Calculated properties

Q: What does r2SCAN+rVV10 give for TaCl5 adsorbed on a full inhibitor layer of (dimethylamino)trimethylsilane (bound by SiMe3(NMe2) → SiC5H14N* + ½ H2; 1.9 per nm²) on clean Ru(0001) (1.57 nm² surface unit cell) (remark: not checked against measurements; it binds more strongly between the inhibitors; the adsorbed precursor is ionized, so this holds only at about one per cell)?
A: The molecular ΔE_ads (negative for binding) is -0.85 eV.